Simulation summary

trigonal CdZn₃Se₂Te₂ (P3m1) by SevenNet-0 (machine-learned potential) -> c44 13.97 GPa, Voigt-Reuss-Hill Poisson ratio ν_VRH 0.346, polycrystalline P-wave velocity 3.476 km/s, speed of sound (shear waves, polycrystal) 1.687 km/s, Debye temperature from elastic wave velocities 185.6 K
tetragonal Rb₄KI₅ (I4/mmm) by MACE-MPA-0 (machine-learned potential) -> c44 2.81 GPa, Voigt-Reuss-Hill Poisson ratio ν_VRH 0.300, polycrystalline P-wave velocity 2.143 km/s, speed of sound (shear waves, polycrystal) 1.145 km/s, Debye temperature from elastic wave velocities 102.9 K
TaNb2C3 (P4/nmm) by PET-OMAD-S (machine-learned potential) -> c44 105.6 GPa, Voigt-Reuss-Hill Poisson ratio ν_VRH 0.283, polycrystalline P-wave velocity 6.831 km/s, speed of sound (shear waves, polycrystal) 3.758 km/s, Debye temperature from elastic wave velocities 560.7 K
Ba2Sr2P2O (I4/mmm) by optB88-vdW -> c44 22.96 GPa, Voigt-Reuss-Hill Poisson ratio ν_VRH 0.242, polycrystalline P-wave velocity 4.617 km/s, speed of sound (shear waves, polycrystal) 2.693 km/s, Debye temperature from elastic wave velocities 290.8 K
tetragonal Mn₃Co₇ (P4/mmm) by PET-OMat-S (machine-learned potential) (remark: not the ground state) -> c44 159.0 GPa, Voigt-Reuss-Hill Poisson ratio ν_VRH 0.177, polycrystalline P-wave velocity 5.559 km/s, speed of sound (shear waves, polycrystal) 3.482 km/s, Debye temperature from elastic wave velocities 517.0 K
tetragonal CaMgAg₅ (I4̄m2) by PET-OMAD-S (machine-learned potential) -> c44 20.59 GPa, Voigt-Reuss-Hill Poisson ratio ν_VRH 0.334, polycrystalline P-wave velocity 3.813 km/s, speed of sound (shear waves, polycrystal) 1.904 km/s, Debye temperature from elastic wave velocities 237.9 K